First-principles data

We ran r2SCAN on In₆AlN₂As₅ (Cm, #8) and found that its mean N-site bond distance (CN = 4) is 2.252 Å.